Within r²SCAN, diamond (C) (applied [001]–[110] shear of +3.38%) is found to have a mean nearest-neighbor separation of 1.519 Å, a distance from carbon to the closest atom in its first coordination shell of 1.519 Å and a longest C–neighbour distance in the first coordination sphere of 1.565 Å.
InAl4PSb4 [R3m] (on the lattice of GaAl4PSb4) was studied in r²SCAN, where its mean nearest-neighbor separation equals 2.565 Å and its average distance from the In site to its 4 nearest neighbors equals 2.726 Å.
ScZr₃Al₂ intermetallic [P4̄m2] (constrained to the ScZr₃Sn₂ lattice) was studied in r²SCAN, where its mean nearest-neighbor separation equals 2.981 Å and its average distance from the Al site to its 9 nearest neighbors equals 3.014 Å.
Within r²SCAN, MgCd2Sb2 [P-3m1] (on the lattice of MgCd2As2) is found to have a mean nearest-neighbor separation of 2.798 Å and an average distance from the Sb site to its 7 nearest neighbors of 2.828 Å.
TiWSi₃C₅ [P3m1] (uniaxial strain ∥ [112̄0]: -1.6%) was studied in r²SCAN (remark: doubtful: the cells may differ in a second way, such as a distortion that only some of them made, so their differences needn't come from the stated change), where its mean nearest-neighbor separation equals 1.910 Å, its distance from titanium to the closest atom in its first coordination shell equals 1.971 Å, its longest Ti–neighbour distance in the first coordination sphere equals 2.121 Å and its avg. transverse strain ε_T equals 0.423 %.
ordered Ba₃In₀.₅Ga₀.₅O₅ [I4̄2m] (biaxially strained by +3% in the (001) plane, cell otherwise fixed) was studied in r²SCAN, where its mean nearest-neighbor separation equals 2.293 Å, its distance from indium to the closest atom in its first coordination shell equals 2.041 Å and its longest In–neighbour distance in the first coordination sphere equals 2.041 Å.
LaAg2Al3 [P6/mmm] (on the lattice of LaPd2Al3) was studied in r²SCAN, where its mean nearest-neighbor separation equals 2.742 Å and its average distance from the Ag site to its 6 nearest neighbors equals 2.655 Å.
Mn₃HgSeTe₃ [P3m1] (constrained to the HgZn₃SeTe₃ lattice) was studied in r²SCAN, where its mean nearest-neighbor separation equals 2.618 Å and its average distance from the Mn site to its 4 nearest neighbors equals 2.628 Å.
Within r²SCAN, MgAuAgIn intermetallic [F4̄3m] (constrained to the MgIrAgIn lattice) is found to have a mean nearest-neighbor separation of 2.807 Å and an average distance from the Au site to its 8 nearest neighbors of 2.807 Å.
Ca₄ZnO₅ (calcium zinc oxide) [I4] (applied [001]–[110] shear of +3.6%) was studied in HSE06, where its mean nearest-neighbor separation equals 2.241 Å, its distance from zinc to the closest atom in its first coordination shell equals 2.049 Å and its longest Zn–neighbour distance in the first coordination sphere equals 2.279 Å.
Zr4AgZn [P4/mmm] (on the lattice of Ti4AgZn) was studied in r²SCAN, where its mean nearest-neighbor separation equals 2.752 Å and its average distance from the Zr site to its 12 nearest neighbors equals 2.894 Å.
ordered In₀.₇₅Ga₀.₂₅Se₀.₇₅S₀.₂₅ [R3m] (applied [11̄00]–[0001] shear of +4.5%) was studied in r2SCAN+D3(BJ), where its mean nearest-neighbor separation equals 2.567 Å, its distance from gallium to the closest atom in its first coordination shell equals 2.509 Å and its longest Ga–neighbour distance in the first coordination sphere equals 2.612 Å.